Calculated properties

Mn(O₂)(SO₄)·7H₂O (P-1, #2) | r2SCAN+U+rVV10 | theoretical density: 2.05 g/cm³ | energy relative to competing phases: 47 meV per atom
Mg₂ScSi₂ (P4/mbm, #127) | r²SCAN | theoretical density: 2.63 g/cm³ | energy relative to competing phases: 121 meV per atom | crystal binding energy relative to isolated atoms: 3.71 eV/atom | D(EF): 0.26 per eV per atom